Simulation summary

| Formula | Symmetry | Case | Theory | Remark | Change in work function (Φ − Φ_clean) [eV] |
|---|---|---|---|---|---|
| Cu (copper) | Fm3̄m | gallium as a solute on the (111) face, stepped (557) surface, no reconstruction, close-packed A steps, one topmost-layer Cu in the middle of the 12.4 Å wide terrace replaced by Ga every 7.6 Å along the step direction | DFT (PBEsol) | converged only to about 0.04 eV | 0.00 |